Calculated properties

Crystal  Symmetry  Method  Result
La2CoPd3Ge4  P4mm  DFT (r2SCAN)  electrons per atom (filled shells, La 5d) 2.2; band centre from the Fermi level (filled shells, La 5d) -2.61 eV; electrons per atom (filled shells, La 4f) 0.2; band centre from the Fermi level (filled shells, La 4f) -1.94 eV; electrons per atom (filled shells, Co 3d) 8.0; band centre from the Fermi level (filled shells, Co 3d) -1.42 eV
Cu7Cd4As  Pnnm, no. 58  DFT (r2SCAN)  electrons per atom (filled shells, As 4p) 4.4; band centre from the Fermi level (filled shells, As 4p) -4.34 eV
Sc4BiSb3  I4/mmm, no. 139  r2SCAN+rVV10  electrons per atom (filled shells, Sb 5s) 1.6; band centre from the Fermi level (filled shells, Sb 5s) -9.41 eV; electrons per atom (filled shells, Sb 5p) 4.0; band centre from the Fermi level (filled shells, Sb 5p) -2.56 eV
Nb5Cr4Ru  P4/mmm, no. 123  DFT (r2SCAN)  electrons per atom (filled shells, Nb 4d) 4.2; band centre from the Fermi level (filled shells, Nb 4d) -2.35 eV; electrons per atom (filled shells, Cr 3d) 5.1; band centre from the Fermi level (filled shells, Cr 3d) -1.58 eV; electrons per atom (filled shells, Ru 4d) 7.3; band centre from the Fermi level (filled shells, Ru 4d) -3.17 eV